Computed values

At the r2SCAN+rVV10 level, SrAgSF [P4/nmm] shows a bulk modulus B of 69 GPa.
According to r2SCAN+rVV10, Ca2LaTaO6 [Pc] has a bulk modulus B of 144 GPa.